First-principles data

According to B3LYP-D4/C-PCM with 12 explicit outer waters, aqueous [Sc(C2H5NO2)(OH)(H2O)4]²⁺ (pentagonal bipyramidal, singlet, ligand bound by 2 carboxyl O, protonated at amine N; ligand, in any protonation state: glycinate) has an average Sc–O(carboxyl) bond length of 2.305 Å, a mean bond length ⟨Sc–OH⟩ of 1.953 Å, an average Sc–Ow bond distance of 2.219 Å, a total number of HBs donated to the outer solvating waters of 10 and a number of hydrogen bonds accepted from outer-sphere water molecules of 3.